With hybrid DFT (HSE06), we obtain for substitutional In on the Hf site complexed with Cu at an interstitial site in monoclinic HfO₂ (space group P2₁/c, #14) (q = +1, S = 1/2, approximately C1 symmetry) a total spin-up minus spin-down population of the Cu atoms of 0.65 electrons, a total spin-up minus spin-down population of the Hf atoms of 0.00 electrons, a total spin-up minus spin-down population of the In atoms of 0.00 electrons and a total spin-up minus spin-down population of the O atoms of 0.36 electrons.
Calculations on substitutional Cu on the Zn site complexed with substitutional Na on the Zn site in wurtzite ZnO (space group P6₃mc, #186) (charge state 0, S = 1, approximately Cs symmetry) with DD-PBE0 on HSE06 geometries yield a total spin-up minus spin-down population of the Cu atoms of 0.99 electrons, a total spin-up minus spin-down population of the Na atoms of 0.00 electrons, a total spin-up minus spin-down population of the O atoms of 0.97 electrons and a total spin-up minus spin-down population of the Zn atoms of 0.04 electrons.